Simulation summary

One H2O molecule in amorphous MgSiO3 (at one cell's lowest site, centred 1.61 Å from the nearest atom of the undisturbed glass, closest contact H to O 1.29 Å) was studied in rev-vdW-DF2 on r2SCAN+rVV10 geometries (remark: not checked against measurements; a learned potential made the glass; bonds of the glass change; for the intact gas, which may also react with the glass), where its ΔE_sol (free gas → dissolved state, negative if exothermic) equals -1.18 eV.

Within r2SCAN on r2SCAN+rVV10 geometries, the reaction Al-O + H2 → Al-H + H-O of one molecule with one Al-O bond in glassy Zr2Al2O7 (attack at Al with 4 O nearest neighbors, breaking a typical 1.73 Å bond to O, which has 2 Al and 1 Zr neighbors and bond angles of 117° and 130° with that bond) (remark: the same calculation in r2SCAN+rVV10 missed its lab check on reaction energies; a learned potential made the glass; the search is unsure in glasses with a metal; the attacked bond doesn't fully break) is found to have an energy change on reaction, starting from the free gas and the gas-free glass (negative when favoured) of 1.32 eV.

a single interstitial Ti atom in a-HfAl2O5 (defect charge 0, energetically preferred site of each cell, arithmetic mean over cells) was studied in DFT (r2SCAN) (remark: not checked against measurements; a learned potential made the glass; an electronic state is unsure; the glass settled further in some cells), where its solution energy referenced to bulk Ti equals 1.23 eV and its solution energy with a gas-phase Ti atom as reference equals -3.41 eV.

The reaction InI2* + F* + HI(g) → InI3* + HF(g) at a top In atom (originally bonded to 3 O and 3 F) on fluorinated In2O3(111) surface of the bixbyite phase at a F coverage of 3.4 nm⁻² (periodic surface cell, 1.78 nm² in area) was studied in ωB97M-V//r2SCAN+rVV10 (remark: not checked against measurements; a state may be metastable), where its reaction energy for uptake of the ligand equals -0.39 eV.

an O vacancy near the interface of amorphous SiO2 on β-Ga2O3(-201) (1.0 Å into the β-Ga2O3 from interface 1, at a site bonded to 3 Ga) was studied in DFT (r2SCAN) (remark: one site in one model; a metastable level in HSE06; the same calculation in HSE06 missed its lab check), where its (+2/+1) charge transition level above the VBM of β-Ga2O3 equals 1.68 eV and its (+1/0) charge transition level above the VBM of β-Ga2O3 equals 1.40 eV.

Within DFT (r2SCAN), an O atom (bonded to 4 In; 3.97 Å from the defect) at an O vacancy holding two H (charge 0; as two H on metals; the missing O was bonded to 3 In; nearest metals In at 2.0 Å, In at 2.1 Å, In at 2.2 Å, In at 3.3 Å and Zn at 3.3 Å) in amorphous In-Zn oxide (In:Zn = 5:1) (remark: such values missed their lab check; a learned potential made the glass) is found to have a nuclear quadrupole coupling constant C_Q of ¹⁷O of -1.73 MHz and an EFG asymmetry parameter η of 0.40.

Within HISS, the F_O–Sn_Si pair in alpha-quartz silicon dioxide (total magnetic moment 1 μB for q = 0 and 0 μB for q = -1, metastable configuration at q = -1) (remark: it has rearranged away from the named sites; such values missed their lab check) is found to have a full width at half maximum of the emission band at 0 K for electron capture at charge 0 of 0.57 eV and an emission FWHM at 0 K for hole capture in charge state -1 of 0.56 eV.

the aqueous cleavage of the Sn-N bond of SnF3-NHSn(OH)3 (a cluster model of the oxidised surface of a nitride of Sn) by HCl (3 further explicit waters, etchant at 1 mol/L, its parts already together, a path on which the metal first binds the new group) was studied in ωB97M-V/C-PCM//B3LYP-D4 (remark: this method missed its lab check; includes the metal's uptake of water; the metal may hold too few waters; forms with a further bridge, which can be much lower, were left out), where its G(reactant complex) − G(separated reactants) at 25 °C equals -166.9 kJ/mol, its ΔG_TS1 relative to the sum of the isolated reactants (Sn–Cl bond making, T = 25 °C) equals -132.3 kJ/mol, its Gibbs free energy of the intermediate (bond intact, new non-water ligand on the metal) relative to the separated reactants at 25 °C equals -229.0 kJ/mol and its G(product complex) − G(separated reactants) at 25 °C equals -227.9 kJ/mol.

the reaction SiCl3N(CH3)2* → N(CH3)2* + SiCl3* on Si-terminated HfSi(210) (axes b < c < a) was studied in RPBE//rev-vdW-DF2 (remark: not checked against measurements), where its reaction energy at infinite separation of the adsorbed species equals -1.24 eV.

Within HSE06 on r2SCAN geometries, an O atom (neighbours Ga at 1.82 Å (which has 4 O), Ga at 1.94 Å (5 O), Ga at 1.96 Å (5 O); 2.17 Å from the defect) at an O vacancy (charge +2; the missing O was bonded to 2 In and 1 Ga; nearest metals Ga at 2.1 Å, In at 2.2 Å, In at 2.4 Å, Ga at 2.9 Å and Ga at 3.4 Å) in amorphous In-Ga-O with In:Ga = 1:2 (remark: such values missed their lab check; a learned potential made the glass) is found to have a nuclear quadrupole coupling constant C_Q of ¹⁷O of 5.30 MHz and an EFG asymmetry parameter η of 0.72.

Ta3B4 (space group Immm) was studied in LAK (remark: not checked against measurements), where its product of bulk resistivity and electron mean free path for current along a, with constant mean free path equals 8.96 ×10⁻¹⁶ Ω m², its product of bulk resistivity and electron mean free path for current along b, with constant mean free path equals 11.2 ×10⁻¹⁶ Ω m², its ρ₀λ product along c (constant mean free path approximation) equals 12.8 ×10⁻¹⁶ Ω m² and its direction-averaged ρ₀λ product (constant mean free path approximation) equals 10.8 ×10⁻¹⁶ Ω m².

The Hf_Al–Mg_Al pair in AlN (aluminum nitride) (charge +1, spin 1/2, about Cs symmetry, nucleus: Al with 4 N at 1.89 to 1.90 Å, 2.85 Å from the atom with the most spin) was studied in DD-PBE0 on HSE06 geometries, where its ²⁷Al quadrupolar coupling constant equals 1.28 MHz and its ∫(ρ↑ − ρ↓) dV over the atom's Voronoi cell equals -0.005 electrons.

Ir_Zn in MgZnSe2 (space group P-4m2) (chemically ordered alloy) was studied in r2SCAN+rVV10, where its QTAIM charge of the Ir atom with the defect in the +2 charge state equals 0.32 e, its QTAIM charge of the Ir atom with the defect in the +1 charge state equals 0.30 e, its QTAIM charge of the Ir atom with the defect in the 0 charge state equals 0.26 e and its QTAIM charge of the Ir atom with the defect in the -1 charge state equals -0.03 e.

Within DFT (PBEsol), the band of the wag of NH2 bonded to Si (4 modes per cell) at the reacting site before the step N-H* + HfCl4 → N-HfCl3* + HCl on (2×1)-reconstructed Si(100) surface with each dimer capped by one NH2 and one H and all NH2 on the same side of the row (computational cell 1.2 nm² in area) is found to have a harmonic freq. (intensity-weighted avg.) of 520 cm^-1.

Within rev-vdW-DF2//r2SCAN+rVV10, the reaction O-AlMe2* + O3 → O-AlMe(OOOMe)* (oxidant's insertion; following O-H* + AlMe3 → O-AlMe2* + CH4; the grafted Al is bonded to one O and one OH of the surface) on hydroxyl-covered α-Al2O3(0001) surface bearing 15.3 bridging OH groups nm⁻² (slab model with a 1.37 nm² lateral cell) (remark: not checked against measurements; a barrierless path may exist; a lower path may exist; a spin crossing wasn't calculated; its electronic state is in doubt; one determinant describes ozone poorly) is found to have a barrier of the reverse reaction, largest rise from a local minimum to a saddle point of 2.31 eV.

Within DD-PBE0 on HSE06 geometries, Re_Ga in InGaZnO4 (IGZO) (space group P2/m) (Ga and Zn ordered in rows, charge +1, spin 3/2, about C1 symmetry, nucleus: Re with 5 O at 1.92 to 2.09 Å, part of the defect and with the most spin) is found to have a ∫(ρ↑ − ρ↓) dV over the atom's Voronoi cell of 2.211 electrons.

Within DD-PBE0 on HSE06 geometries, the As_Ge–Si_Ge pair in rutile germania (space group P42/mnm) (charge 0, spin 1/2, about C2v symmetry, nucleus: As with 6 O at 1.94 to 1.95 Å, part of the defect and with the most spin) (remark: this charge is never the stable one) is found to have a ⁷⁵As nuclear quadrupole coupling constant of -25.6 MHz and a ∫(ρ↑ − ρ↓) dV over the atom's Voronoi cell of 0.284 electrons.

Al on Hf's site next to W on Hf's site in HfZrO4 (space group Pc) (polar orthorhombic phase, Hf and Zr in alternate (001) planes, charge -1, spin 1, about C1 symmetry, nucleus: Zr with 7 O at 2.02 to 2.34 Å, 3.41 Å from the atom with the most spin) was studied in r2SCAN on HSE06 geometries (remark: hardly checked against measurements for such a metal; the isotropic part is numerically unsure by about 3 MHz; the isotropic part lacks core polarization; in a test radical the isotropic part was over 25% off the all-electron value), where its isotropic ⁹¹Zr HFCC equals -4.80 MHz.

*HCOOH → *COOH + *H on CH2CHCH2*-precovered Rh(211), 2.8 CH2CHCH2* nm⁻² (slab area 1.07 × 10⁻¹⁴ cm² per cell) was studied in harmonic transition-state theory on rev-vdW-DF2 (remark: this method missed its lab check on clean surfaces' barriers; the layer rearranges into a higher form than its reference, and a lower one may exist), where its log₁₀ of the forward rate constant kf (s⁻¹) at 200 °C equals 10.3, its log₁₀ of the forward rate constant kf (s⁻¹) at 300 °C equals 10.7, its log₁₀ of the forward rate constant kf (s⁻¹) at 400 °C equals 10.9 and its 300 °C reverse rate constant per site at unit coverages, log10(k/s⁻¹) equals 4.9.

Within transition-state theory on r2SCAN+rVV10, the etch step *RuO3 + *F → RuO3F(g) (the Ru is an adatom, and takes F from the terrace) on Ru(10-10) with a terrace F density of 1.1 per nm² (periodic surface cell, 0.92 nm² in area) (remark: not checked against measurements; r2SCAN+rVV10's magnetism here may be an artefact; the products lie above the transition state) is found to have a log10(k/s⁻¹) from the start of the reaction path at 25 °C of 7.3, a log10(k/s⁻¹) from the start of the reaction path at 250 °C of 9.6 and a log10(k/s⁻¹) from the start of the reaction path at 600 °C of 10.8.

The S_C–V_Si pair in 4H-silicon carbide (space group P63mc) (4H polytype, charge -1, spin 1/2, on the hexagonal site of C and the quasi-cubic site of Si, about C1 symmetry, nucleus: S with 3 Si at 2.16 to 2.18 Å, part of the defect, 3.02 Å from the atom with the most spin) was studied in r2SCAN on HSE06 geometries (remark: the isotropic part lacks core polarization), where its ³³S Fermi contact hyperfine coupling equals 8.24 MHz and its b(³³S) [A∥ = a + 2b] equals 1.58 MHz.

Within ωB97M-V/SMD//B3LYP-D4, HF2⁻/NH4⁺ attack on the Si–O bond of Si(NH2)(OH)2–OSiH3 (SiON cluster model) in water (associative reaction path, 1 M etchant as a preformed complex, 3 added explicit waters) (remark: this method missed its lab check; probably overstates the barrier, as another protonated group would leave first; a lower path may exist) is found to have a ΔG‡ at 25 °C (maximum rise in G from the reactants or any prior minimum) of 57.5 kJ/mol and a decadic logarithm of the Eyring–Polanyi rate per bond in s⁻¹ at 25 °C with the pre-formed etchant complex at 1 mol dm⁻³ of 2.7.

Within LAK with a full core hole on r2SCAN geometries, an O atom (neighbours Ga at 1.89 Å (which has 4 O), Ga at 1.90 Å (4 O), Ga at 2.02 Å (5 O), Ga at 2.05 Å (5 O); 3.69 Å from the defect) at an O vacancy (charge +2; the missing O was bonded to 3 Ga; nearest metals Ga at 1.8 Å, Ga at 1.9 Å, Ga at 2.6 Å, Ga at 3.2 Å and Ga at 3.3 Å) in amorphous Ga-Zn-O with Ga:Zn = 5:1 (remark: such values missed their lab check; a learned potential made the glass; includes a lasting rearrangement of the glass) is found to have a chemical shift of the O K absorption edge onset vs. the same atom with the defect absent of 0.67 eV and a defect-induced shift of the same atom's O K-edge absorption centroid of -0.11 eV.

Within DFT (r2SCAN), Al on B's site next to O on N's site in h-BN (space group P63/mmc) (at the measured lattice, charge -1, atom: Al with 2 N at 1.82 Å, 1 O at 1.91 Å and 1 B at 2.16 Å, part of the defect) is found to have a ground-state q_Bader(Al) of 2.21 e.